1. 2H-carborundum (No. 186), from an initial WZ structure: PET-MAD-S 1.6 (machine-learned potential) total-energy difference E − E_P3m1 9.77 meV/atom
2. wurtzite GeC (P63mc), started as wurtzite: revTPSS (remark: doubtful: it includes the strain energy of another functional's geometry) total-energy difference E − E_P3m1 1.85 meV/atom
3. CuPt-ordered In₀.₅Ga₀.₅Sb: PBE+D3(BJ) (remark: doubtful: it includes the strain energy of another functional's geometry) total-energy difference E − E_P3m1 -1.97 meV/atom
4. cubic ordered Si₀.₅Sn₀.₅ (No. 221): PET-OMat-S (machine-learned potential) total-energy difference E − E_P3m1 327.5 meV/atom
5. Y3ScO6 (Cmc21): DFT-PBEsol total-energy difference E − E_P3m1 -31.51 meV/atom
6. SnGe (P63mc): DFT-PBEsol total-energy difference E − E_P3m1 -31.35 meV/atom
7. orthorhombic TiNb (No. 65): TPSS (remark: doubtful: it includes the strain energy of another functional's geometry) total-energy difference E − E_P3m1 -119.1 meV/atom
8. rhombohedral CoPd (No. 166): PET-OMat-S (machine-learned potential) total-energy difference E − E_P3m1 42.08 meV/atom
9. 3R-copper(I) aluminate: DFT-PBEsol total-energy difference E − E_P3m1 -473.1 meV/atom
10. tetragonal LiSbS₂ (No. 123): r²SCAN+D3(BJ) (remark: doubtful: it includes the strain energy of another functional's geometry) total-energy difference E − E_P3m1 -87.40 meV/atom